First-principles data

formula & space group & case & method & remark & result \\
\hline
an O vacancy in amorphous InGaZnO4 (cooled at 3 K/ps) & - & mean over O sites bonded to 2 In + 2 Ga & r²SCAN & a learned potential made the glass; not checked against measurements & energy offset from the mean O site, q = +2 -0.13 eV \\
α-quartz SiO2 & P3221 & interstitial O, charge +1, spin 1/2, about C1 symmetry, nucleus: Si with 4 O at 1.60 to 1.63 Å, 4.03 Å from the atom with the most spin & r2SCAN on HSE06 geometries & the isotropic part lacks core polarization & isotropic hyperfine constant a(²⁹Si) 0.95 MHz; b(²⁹Si) (A∥ = a + 2b) -0.19 MHz \\